First-principles data

formula & symmetry & case & theory & result \\
\hline
VSnS$_{4}$ & P-3m1, no. 164 & - & LDA & E$_{form}$ -0.7 eV/atom \\
Bi$_{2}$Sn$_{2}$Ca & R-3m, no. 166 & - & HSE06 & calculated band gap 0.0 eV \\
C$_{16}$H$_{24}$I$_{4}$CuN$_{2}$ & C2, no. 5 & - & PBEsol+SOC & calculated band gap 0.2 eV \\
TiZrHf$_{2}$O$_{8}$ & C2/m, no. 12 & (001) biaxial strain, ε = +1.5% & PBEsol & conduction-band effective mass 1.08 m₀ \\
L12 titanium trialuminide & Pm-3m, no. 221 & (001) biaxial strain, ε = -1.5% & r2SCAN & volume 15 A^3/atom \\
CuPb$_{2}$O$_{2}$ClBr & I4mm, no. 107 & - & AM05 & density of electronic states g(E) within roughly 0.2 eV on either side of the Fermi level 0.190 states/eV per atom \\
Zr$_{2}$Sr$_{2}$N$_{5}$ & P4/mmm, no. 123 & - & PBEsol & E$_{form}$ -0.9 eV/atom \\
BiAgCa$_{2}$Te$_{4}$ & P2/m, no. 10 & - & SCAN & E$_{form}$ -0.9 eV/atom \\